* rhombohedral Sn3Te4 [R-3m], temperature: 300: Boltzmann equation in r2SCAN+rVV10 mean phonon Γ/ω (r2SCAN, 300 K) 2.0 %, r2SCAN BTE coherent share of κ_lat at 300 K 6.49 %
* cubic Co3Sn7 [Im-3m], temperature: 300: Boltzmann equation in r2SCAN mean phonon Γ/ω (r2SCAN, 300 K) 2.8 %, r2SCAN BTE coherent share of κ_lat at 300 K 11.80 %
* monoclinic Cd2(SO4)(OH)2 [C2/c]: Boltzmann equation in r2SCAN mean phonon Γ/ω (r2SCAN, 300 K) 8.7 %
* orthorhombic SrAg2GeS4 [I222]: Boltzmann equation in r2SCAN mean phonon Γ/ω (r2SCAN, 300 K) 9.5 %
* tetragonal Cu3GaS4 [I-42m]: Boltzmann equation in r2SCAN mean phonon Γ/ω (r2SCAN, 300 K) 2.0 %
* orthorhombic Sr4(CN2)N2 [Pnma]: Boltzmann equation in r2SCAN mean phonon Γ/ω (r2SCAN, 300 K) 9.9 %
* pyrochlore Lu2V2O7: Boltzmann equation in r2SCAN mean phonon Γ/ω (r2SCAN, 300 K) 25.0 %
* tetragonal Ag2CuSbSe4 [I-42m]: Boltzmann equation in r2SCAN mean phonon Γ/ω (r2SCAN, 300 K) 8.9 %